Compound & Symmetry & Case & expt. & Theory & Remark & Result \\
\hline
BiGaTeO6 & P312, trigonal & - & - & DFT-PBEsol & - & εs 23.6 \\
Zr3TiFe2Al6 & R3m, rhombohedral & - & - & DFT (r2SCAN) & doubtful & excess enthalpy over a mechanical mixture of R-3m Zr2FeAl3 and R-3m Ti2FeAl3 4.021 meV atom⁻¹; Poisson's ratio (Hill) 0.217; longitudinal sound velocity vl (polycrystalline) 6.882 km s⁻¹; vt (polycrystal) 4.137 km s⁻¹; Debye temperature derived from elastic moduli 534.6 K \\
Ta2V2WMo & P4mm, tetragonal & on the lattice of Ta2V2WCr & - & DFT-PBEsol & - & density of states N(E) averaged over approximately EF ± 0.2 eV 0.977 states/eV per atom \\
NbOI3 & C2/m, monoclinic & - & - & DFT-PBEsol & doubtful: it includes the strain energy of another functional's geometry & formation enthalpy -1.29 eV atom⁻¹ \\
As4Se3Te3 & Cm, monoclinic & -3% biaxial strain in the (100) plane, other dimensions held & unstrained As2Se1.5Te1.5 (alloy, amorphous): optical gap 0.94 eV (optical absorption edge) & rMS-RPBEl & - & calculated bandgap energy 0.43 eV \\
Pd2CuSn4 & R-3m & at 1 GPa & - & r²SCAN+SOC & - & density of states N(E) averaged over approximately EF ± 0.2 eV 0.344 states/eV per atom \\
Sr2GaNbO6 & I4/m & - & - & DFT (r2SCAN) & doubtful & electron effective mass m* 1.48 m0 \\
ZrTaRu2 & P4/mmm, tetragonal & - & - & r²SCAN+SOC & - & calculated bandgap energy 0.00 eV \\
Zr2N2O & I4/mmm, tetragonal & - & - & DFT-PBEsol & doubtful & directionally averaged hole effective mass (harmonic mean) 0.741 m0 \\
Ga3PN2 & Cmc2_1, orthorhombic & on the lattice of Ga3AsN2 & - & DFT-PBEsol & without LO-TO splitting & ω_max(Γ) 577 cm-1 \\
NbRuIrCo & Pmmm & -0.8% biaxial strain in the (001) plane & - & hybrid DFT (HSE06) & without LO-TO splitting & ω_max(Γ) 232 cm-1 \\
Sr2Al3Ga5S14 & P1 & - & - & DFT (r2SCAN) & - & formation enthalpy -1.26 eV atom⁻¹ \\
InYScAl & F-43m, cubic & - & - & DFT (r2SCAN) & - & formation enthalpy -0.48 eV atom⁻¹ \\
Cr4C5 & I4/m & - & - & DFT (r2SCAN) & without LO-TO splitting & ω_max(Γ) 690 cm-1 \\
In2Al2P3Sb & R3m, rhombohedral & +2% biaxial strain in the (11-20) plane, other dimensions held & - & hybrid DFT (HSE06) & - & lowest Γ-point phonon frequency excluding acoustic modes (imaginary reported as negative) 48.13 cm-1 \\
BaPt2P4 & Immm, orthorhombic & - & - & hybrid DFT (HSE06) & without LO-TO splitting & ω_max(Γ) 496 cm-1 \\
Mo3WO12 & P1, triclinic & +1.5% biaxial strain in the (001) plane & - & DFT (r2SCAN) & - & lowest Γ-point phonon frequency excluding acoustic modes (imaginary reported as negative) 49.40 cm-1; direction-averaged optical dielectric constant 5.304; long-wavelength index of refraction (isotropic average) 2.303 \\
HfSnPtSe5S & P1, triclinic & - & - & vdW-DF-cx & doubtful & electron effective mass m* 0.78 m0 \\
SiSn & I2_12_12_1, orthorhombic & - & - & DFT-PBEsol & - & cell volume per atom 26.6 Å3/atom \\
Pb2Ge3S2Se3 & R3m, rhombohedral & at 0.5 GPa & - & hybrid DFT (HSE06) & - & calculated bandgap energy 0.66 eV \\
MoSi2C3 & P3m1, trigonal & - & - & PET-OMat-S (machine-learned potential) & - & B0 206 GPa \\
MgGaAlSeSTe2 & P1, triclinic & +1% biaxial strain in the (010) plane & - & DFT (LDA) & - & calculated bandgap energy 1.57 eV \\
Li2HfBr6 & P-31m, trigonal & - & - & rVV10 & - & B0 18 GPa \\
HfAu2 & P6/mmm, hexagonal & on the lattice of HfCu2 & - & DFT (r2SCAN) & without LO-TO splitting & ω_max(Γ) 289 cm-1 \\